| compound | system | method | remark | energy of the solute at its most stable segregation site minus that on a substitutional site in bulk RhAl [eV] |
|---|---|---|---|---|
| substitutional Cu on the Al site at the Σ3 (112)[1-10] symmetric tilt grain boundary of CsCl-type RhAl | 1 solute atom per 0.87 nm² | RPBE | not checked against measurements | -0.08 |